First-principles data

With PBE, we obtain for Ni2GeSi (Pmn21) (+3% uniaxial strain along [100]) a length of lattice vector a of 3.495 Å, a lattice parameter b of 5.271 Å, a lattice parameter c of 5.666 Å, a crystallographic density Dx of 6.939 g/cc, an avg. NN distance rNN of 2.323 Å and a minimum first-shell distance around Si of 2.280 Å.